Simulation summary

Calculations on an ordered monolayer of the thiol C6H6S (R-SH → RS* + ½ H2, R = phenyl) on unmodified TiN (100) surface (molecules packed at 4.48 per nm², 2 to a cell) with rev-vdW-DF2 (remark: this kind of calculation missed its lab check) yield a monolayer height, measured from the uncoated surface's highest atom to the molecules' highest atom with H omitted of 5.7 angstrom.